Q: What does r2SCAN with a full core hole give for an O atom (neighbours Ga at 1.90 Å (which has 4 O), Zn at 1.98 Å (4 O), In at 2.13 Å (5 O); 1.72 Å from the defect) at an O vacancy (charge +2; the missing O was bonded to 3 In and 1 Ga; nearest metals Ga at 2.2 Å, In at 2.3 Å, In at 2.4 Å, In at 2.5 Å and Zn at 3.2 Å) in amorphous In-Ga-Zn oxide (In:Ga:Zn = 3:1:2) (1 eV broadening, energy scale calibrated to ZnO's measured peak) (remark: such values missed their lab check; a learned potential made the glass)?
A: The oxygen K-edge XAS onset (0.25 Mb cross-section threshold) is 532.18 eV, the O K-edge XAS centroid (528–548 eV) is 538.14 eV, the O K-edge XAS peak position (1st of 4 peaks) is 534.8 eV, the O K-edge XAS peak position (peak 2 of 4) is 537.9 eV, the O K-edge photoabsorption peak location (no. 3 of 4) is 540.0 eV and the position of the 4th of 4 absorption peaks at the O K edge is 544.1 eV.

Q: What does r2SCAN give for B trapped at a vacancy of Ti in TiAlN2 in I41/amd (B next to 3 N, one Al atom moved from its own site to a site of Ti) (remark: rough, from a coarse k-mesh)?
A: The relaxation volume is -1.4 Å³.

Q: What does r2SCAN give for Cr diffusion by exchange with a vacancy in orthorhombic Ni₂Si in Pnma (Ni sublattice, paired with V_Ni, lattice parameters b < a < c)?
A: The q_Bader(Cr) at the transition state is 0.63 e, the μ(Cr) at the transition state is 2.43 Bohr magnetons, the transition-state relaxation volume is 2.7 Å³, the closest Cr-Si contact in the saddle-point configuration is 2.30 Å and the closest Cr-Ni contact in the saddle-point configuration is 2.54 Å.

Task: estimate the r2SCAN with half a core hole result for an O atom (neighbours Ga at 1.83 Å (which has 4 O), Zn at 1.94 Å (4 O), In at 2.11 Å (5 O); 3.02 Å from the defect) at an O vacancy (charge +2; the missing O was bonded to 1 In, 2 Ga and 1 Zn; nearest metals Ga at 2.1 Å, Ga at 2.3 Å, In at 2.7 Å, Ga at 3.0 Å and Zn at 3.0 Å) in amorphous In-Ga-Zn oxide (In:Ga:Zn = 2:1:1) (1 eV broadening, energy scale calibrated to ZnO's measured peak) (remark: not checked against measurements; a learned potential made the glass; includes a lasting rearrangement of the glass).
Answer: maximum cross-section σ_max of the 1st of 4 O K-edge absorption peaks 0.91 Mb, O K-edge absorption cross section at the 2nd of 4 peaks 0.87 Mb, σ_peak (O K-edge XAS, peak 3 of 4) 1.16 Mb and O K-edge NEXAFS peak height (absolute cross section, 4th of 4 peaks) 0.43 Mb

Q: What does r2SCAN+rVV10 give for antipolar orthorhombic (Pbca) ZrO2 with Ho on 18.8% of the cation sites and compensating vacancies on 4.69% of the O sites (stress-free, one quasi-random Zr26Ho6O61 cell) (remark: the antipolar phase is strongly distorted; a more distorted form of the stress-free antipolar phase is lower)?
A: The effective coordination number (ECN) of Ho is 6.8, the average first-shell bond length of Ho is 2.298 Å, the effective coordination number (ECN) of Zr is 6.6, the average first-shell bond length of Zr is 2.142 Å, the effective coordination number (ECN) of O is 3.4 and the average first-shell bond length of O is 2.163 Å.

Q: What does PBEsol give for Cu_Si substitution at the coincidence-site-lattice interface between tetragonal MoSi₂(110) and bcc Ta(110) (one solute per 1.06 nm² of interface, lattice-matched at 3:7 surface cells with a 24.7° twist, mismatch strain of 1.4% and -3.1% taken up by Ta) (remark: the same calculation in r2SCAN missed its lab check; an idealized interface, with no sites tried inside the Ta; the conductor would break within itself first)?
A: The solute-induced change in the work of separation per solute atom in the Rice-Wang model, solute on the MoSi₂ side after fracture (negative = embrittling) is -0.60 eV.

Task: estimate the rev-vdW-DF2 result for the band of the antisymmetric N-H stretch of hydrogen-bonded NH2 bonded to Si (6 modes per cell) at the reacting site before the step N-H* + HfCl4 → N-HfCl3* + HCl on β-Si₃N₄(101̄0) with 4.5 NH₂/nm² and 4.5 NH/nm² (A_cell = 1.3 nm²) (remark: not checked against measurements).
Answer: per-cell infrared absorption intensity for light polarized normal to the surface 0.3 km/mol

Q: What does PBEsol on r2SCAN geometries give for Cd migration by the vacancy mechanism in Ti3SiC2 in P63/mmc (on Si's site, paired with a vacancy of Si) (remark: not checked against measurements; activation energies built on it missed their lab check)?
A: The barrier to migration parallel to the (001) plane is 0.80 eV and the highest transition-state energy among the impurity hops, referenced to the ground-state impurity–vacancy complex is 0.79 eV.

Task: estimate the r2SCAN+rVV10 result for Mg_6 cluster on α-cristobalite SiO₂(101) functionalized with F at 4.9 per nm² (lowest-energy geometry found, no chemical reaction with the support) (remark: this method missed its lab check).
Answer: island binding energy per atom with respect to well-separated adatoms (> 0 if bound) 0.42 eV, reaction energy for cluster(N) → cluster(N−1) + isolated adatom, all adsorbed 0.54 eV, energy per atom relative to the bulk metal 1.27 eV, cluster binding energy per atom with respect to atoms in vacuum (> 0 if bound) 0.54 eV, reaction energy for dissociation into adsorbed fragments of 4 and 2 atoms 0.84 eV and reaction energy for dissociation into adsorbed fragments of 3 and 3 atoms 1.43 eV

Q: What does B2GP-PLYP-D3(BJ)//ωB97X-D3(BJ) give for the gas-phase ion-pair formation e⁻ + MgCp(NEt2) → MgCp⁻ + NEt2⁺ (rearranged) + e⁻ (remark: not checked against measurements)?
A: The thermodynamic threshold energy at 0 K is 7.17 eV.

Q: What does optB88-vdW on rev-vdW-DF2 geometries give for an ordered monolayer of the alkyne C20H38 (R-C≡CH → RCC* + ½ H2, R = octadecyl) on bare RuAl(110) (remark: not checked against measurements; r2SCAN+rVV10's magnetism here may be an artefact; a small difference, which magnifies errors)?
A: The reaction energy per additional molecule as coverage goes from 3.19 to 3.99 nm⁻² (negative if favourable) is -4.6 eV and the reaction energy per additional molecule as coverage goes from 3.99 to 5.32 nm⁻² (negative if favourable) is -3.5 eV.

Task: estimate the HISS result for a Ga vacancy holding 3 added H near the Al₂O₃-on-GaN(0001) interface (3.4 Å deep in GaN, interface 1, Ga-face (0001) GaN/Al₂O₃) (remark: one site in one model; shallow levels aren't counted; includes a wider rearrangement of the stack).
Answer: thermodynamically stable charge state for EF at the GaN valence band maximum 2 e and stable charge state for the Fermi level at the GaN conduction band minimum 0.00 e

Task: estimate the r2SCAN molecular dynamics result for the N primary knock-on atom (PKA) in cubic BN in F4̄3m (4-fold coordinated by B, 184 atoms in the cell, 0 K, knock-on direction ≈3° from [1̄1̄1̄] and 3° from an outward bond vector, B atom 1.6 Å ahead and 0.1 Å off that line).
Answer: peak kinetic energy of the most energetic secondary recoil for a primary recoil of 88.7 eV 66.1 eV, peak kinetic energy of the most energetic secondary recoil for a primary recoil of 97.2 eV 73.4 eV and peak kinetic energy of the most energetic secondary recoil for a primary recoil of 106 eV 81.1 eV

Task: estimate the PBEsol result for an atomic H adsorbate on the (111)-oriented surface of cubic Co in Fm3̄m (stepped (332) slab, no reconstruction, step type: B (close-packed, triangular microfacet), terrace width: 11.3 Å, coverage: 1 H per 7.3 Å of step, site: step, Co coordination: 2 edge + 1 foot).
Answer: μ(H) 0.0 Bohr magnetons

Q: What does r2SCAN+rVV10 give for the etch step (*Ge)2GeF2 + Br2(g) → (*Ge)GeBrF2 + *GeBr (Br2 breaking the Ge-Ge back bond; once the site has reacted with 1 F2) on Ge(111), with one F on each top Ge atom (1.25 nm² cell) (remark: not checked against measurements; a ligand bridges two atoms, which the equation doesn't show; an adsorbed atom starts beneath the surface; other bonds change too)?
A: The product energy with respect to the separated reactants is -1.07 eV.

Q: What does PBE0-D3(BJ)/SMD//B3LYP-D4 with no outer waters give for the aqueous conversion of [Ru(C2H6NO)(C2H7NO)(H2O)2]²⁺ (octahedral, doublet, ligand bound by 1 alcohol O, 1 alcohol OH and 2 amine N, protonated at coordinated alcohol O) to [Ru(C2H6NO)(C2H7NO)(H2O)3]²⁺ (octahedral, doublet, ligand bound by 1 alcohol O and 2 amine N, protonated at alcohol O) (balanced by liquid water; ligand, in any protonation state: ethanolamine) (remark: not checked against measurements)?
A: The standard Gibbs free energy change at 25 °C is 24.6 kJ mol⁻¹.